{"formula": "K3Ca2SbO6", "sg": "Fddd", "case": "-3.6% uniaxial strain along [010]", "xc": "DFT-LDA", "calculated E_gap [eV]": 2.79}
{"formula": "wurtzite InSb", "xc": "r2SCAN+D3(BJ)", "remark": "doubtful: the gap is so narrow that the bands may be crossed or inverted", "calculated E_gap [eV]": 0.14, "experimental value": "InSb (sphalerite, F-43m): band gap 0.18 eV (at Γ)"}